Calculations on the orthorhombic CoNi$_3$Si$_4$ (010) surface (#26) (11.3 Å thin film) with BLYP yield a work function of 3.8 eV.
Calculations on a neutral Cu vacancy defect (Vac$_\text{Cu}$) in triclinic Pt$_8$PdCu$_2$ (#2) (33-atom simulation cell, with respect to the elemental phases) with DFT-PBEsol yield a formation energy of 1.4 eV.
Calculations on As at the Te position (As$_\text{Te}$) (site 2 of 5) in monoclinic Ga$_3$AlSeTe$_5$ (#8) (1 in every 15 substituted) with DFT-HSE06 yield a calculated widest gap near the Fermi level of 1.458 eV and a calculated gap between filled and empty levels of 0.000 eV.
Calculations on monoclinic Hg$_2$SeS (#8) with Stillinger-Weber (force field) yield a shear modulus (Hill average) of 21.29 GPa, a Young's modulus (Hill average) of 57.06 GPa, a highest zone-centre vibration of the computed cell of 337.7 cm⁻¹, an energy of mixing from HgSe and HgS in the P63mc structure of 4.384 meV/atom, a Poisson's ratio (Hill average) of 0.340 and a longitudinal speed of sound in a polycrystal of 3.312 km/s.